First-principles data

ordered In0.4Ga0.4Al0.2Sb (space group I-4m2, no. 119), (100) surface plane, 8.9 Å thin film by HSE12s → electron affinity 3.81 eV
Ba2CoN2 (space group C2/m, no. 12) by DFT-PBEsol → lattice constant a 11.58 Å, lattice constant b 5.597 Å, lattice constant c 7.599 Å, density 6.184 g/cm³, mean distance to the nearest neighbour 2.131 Å, β of the conventional cell 128.0 °
Sc4FeRh3 (space group I4/mmm, no. 139), neutral scandium-on-rhodium antisite (site 2 of 2), 32 atoms per supercell by optB86b-vdW (remark: doubtful: the average over energy may be far from the value at the Fermi level itself, and can even change the other way) → density of states within about 0.4 eV of the Fermi level 0.515 states/eV per atom
RbCo3O6 (space group C2/m, no. 12), (010) surface plane, 16.8 Å thin film by WC → net magnetic moment 0.28 μB/atom
PbMn2Br6 (space group C2/m, no. 12), two-dimensional structure, 2L by TASK → mean electron effective mass 2.50 m_e
Y2CuGeBi (space group P63/mmc, no. 194), lanthanum replacing yttrium, 1 out of 12 by DFT-PBEsol → density of states within about 0.4 eV of the Fermi level 0.281 states/eV per atom
Mg2ScAs2 (space group P-3m1, no. 164) by DFT-PBEsol → volume 20.4 Å³/atom
BaPdO3 (space group C2/m), (010) surface, 5.6 Å film by DFT-r2SCAN → electron affinity 3.12 eV
Mg4RhNi (space group I422, no. 97), (100) surface plane, 12.4 Å thin film by DFT (LDA) (remark: doubtful: it includes the strain energy of another functional's geometry) → surface energy 1.55 J/m2
Sr4LiAg3Te4F4 (space group I-42m) by DFT-PBEsol → formation energy -2.05 eV/atom
Pd6AlSn2 (space group P-62m, no. 189), (10-10) surface plane, 18.2 Å thin film by DFT-PBEsol → calculated band gap 0.00 eV
ordered Hf0.5Zr0.5S1.25Te0.75 (space group P1, no. 1), neutral vacant tellurium site (site 3 of 3), 24 atoms per supercell by r2SCAN+D3(BJ) → density of states within about 0.4 eV of the Fermi level 0.271 states/eV per atom
Ir2Co (space group I4/mmm, no. 139), (001) surface plane, 10.9 Å thin film by DFT-PBEsol → surface energy 3.25 J/m2
Ti4N2PSb (space group P-6m2, no. 187), neutral titanium-on-antimony antisite, 32 atoms per supercell by optB88-vdW → density of states within about 0.4 eV of the Fermi level 0.583 states/eV per atom
Zr2Co2Al (space group Immm, no. 71), (010) surface plane, 13.0 Å thin film by r2SCAN+rVV10 → density of states within about 0.2 eV of the Fermi level 0.786 states/eV per atom
Rb4Au2O (space group C2/m, no. 12), (010) surface plane, 10.8 Å thin film by SevenNet-l3i5 (machine-learned potential) → surface energy 0.13 J/m2